{"compound": "Cl_O defect in a-Ga-Zn-O (Ga/Zn = 5/1)", "system": "at the oxygen site whose three bonds to gallium measured 1.83, 1.84 and 1.92 Å before defect formation", "method": "r2SCAN meta-GGA", "remark": "a learned potential made the glass; not checked against measurements; one site in one model; the ion has left its site, so it's more like an interstitial near a neutral vacancy", "E_CBM - E(+/-) [eV]": -0.42}